## rhenium at the Σ5 (310)[001] symmetric tilt grain boundary in bcc tungsten, one solute atom per 0.79 nm²
DFT-r2SCAN results
remark: this method missed its lab check
lowest segregation energy, referenced to a substitutional site in bulk W (negative values favour segregation): -0.40 eV